CaMg in No. 166, (11-20) surface plane, 11.1 Å film
functional: AM05
density of states N(E) averaged over approximately EF ± 0.2 eV: 1.012 states/eV per atom

Ca6N2BiSb in No. 225
functional: optB88-vdW
reciprocal of the direction-averaged inverse hole effective mass: 0.137 m0
polycrystalline shear modulus in the Voigt-Reuss-Hill approximation: 49.44 GPa
aggregate Young's modulus Y (VRH): 115.5 GPa
Γ-point frequency of the computational cell's topmost phonon branch: 434.7 cm-1
mixing energy relative to Ca3NBi and Ca3NSb in the Pm-3m structure: 0.917 meV/atom
ν (Hill average): 0.168

MgTa2O6 in P42/mnm, (001) surface, 4.6 Å film
functional: DFT (PBEsol)
electron affinity (EA): 5.82 eV

WZ aluminum arsenide, (10-10) surface plane, 3.5 Å film
functional: DFT-LDA
electron affinity (EA): 3.39 eV
measured: AlAs (zincblende, F-43m): electron affinity = 3.5 eV (298 K)

Al3As2Sb in No. 119, neutral As-site vacancy, 30-atom cell
functional: r2SCAN meta-GGA
calculated largest gap near EF: 0.226 eV
calculated HOMO-LUMO gap: 0.219 eV

Mo2SSe3 in No. 156, I substituting for S, 1 in 4
functional: vdW-DF-cx
calculated largest gap near EF: 0.536 eV
calculated HOMO-LUMO gap: 0.000 eV

CaHfO2F2 in R3m, (11-20) surface, 7.4 Å film
functional: DFT (PBE)
γ_surf: 0.67 J/m2

In4SiGe3O14 in No. 166, Al substituting for Ge, 1 in 6
functional: DFT (PBE)
a-axis lattice constant: 6.946 angstrom
cell length c: 16.80 angstrom
mean distance between the dopant and its 6 nearest neighbours: 1.924 angstrom
lattice volume change on a per-atom basis: -0.090 %

alpha-CuV2O6 in P-1, (100) surface, 10.0 Å film
functional: vdW-DF-C09
remark: doubtful
maximum local spin moment: 0.224 Bohr magnetons

beta-cobalt, (110) surface plane, 8.6 Å film
functional: DFT (PBEsol)
density of states N(E) averaged over approximately EF ± 0.2 eV: 1.134 states/eV per atom
spin polarisation in the vicinity of the Fermi level: -71.20 %
maximum local spin moment: 1.823 Bohr magnetons

Ca2PdCd in No. 38, (010) surface plane, 8.3 Å film
functional: DFT (PBE)
calculated energy band gap: 0.00 eV

ZnCdRh4O8 in No. 216
functional: SevenNet-l3i5 (machine-learned potential)
cell volume per atom: 12.2 Å³/atom

SnGeSi4 in No. 44
functional: DFT (PBEsol)
lowest q = 0 optical phonon frequency ν_opt (minus sign if imaginary): 72.19 cm-1

FeCo2 in No. 139, (001) surface plane, 15.9 Å film
functional: DFT-LDA
net magnetic moment μ: 1.84 Bohr magnetons per atom

Ga7As2P2Sb3 in P1
functional: DFT (PBE)
longitudinal sound velocity vl (polycrystalline): 4.603 km s⁻¹
transverse sound velocity vt of the polycrystalline aggregate: 2.720 km s⁻¹
ΘD (elastic): 305.8 K

Be3LaYAs4 in No. 187
functional: WC
single-crystal elastic constant C33: 114.3 GPa
single-crystal elastic constant C44: 25.80 GPa

hexagonal pentamolybdenum trisilicide, Cr substituting for Mo (15-fold site), 1 in 20
functional: DFT (PBE)
substitutional energy: 0.50 eV

ScAlN2 in No. 166, neutral O in an interstitial position, 28-atom cell
functional: DFT (PBEsol)
maximum host-atom displacement: 0.455 angstrom

CdZnTe2 in No. 156, Al substituting for Zn (site 3 of 3), 1 in 9
functional: DFT (PBEsol)
remark: doubtful
net magnetic moment of the simulation cell (spin only): 0.092 Bohr magnetons
maximum local spin moment: 0.033 Bohr magnetons

MgZn2O3 in Cm, neutral O interstitial, 36-atom cell, from the pure elements
functional: r2SCAN meta-GGA
ΔEf: 1.47 eV

m-zirconium dioxide, (001) surface plane, 10.4 Å film
functional: HSE06@PBE
ionization potential (IP): 8.25 eV

Zn2Ga3AlO8 in No. 166
functional: HSE06@PBE
calculated energy band gap: 4.63 eV

SrAu2Se4 in No. 88, neutral Au-site vacancy, 28-atom cell
functional: DFT-LDA
mean radial shift ⟨Δr⟩ of the defect's first neighbours (negative if inward): -0.437 angstrom
maximum host-atom displacement: 0.959 angstrom

bcc Fe in Im-3m
functional: SCAN
net magnetic moment μ: 2.32 Bohr magnetons per atom
measured: saturation moment per atom = 2.2 μB (bcc, 0 K)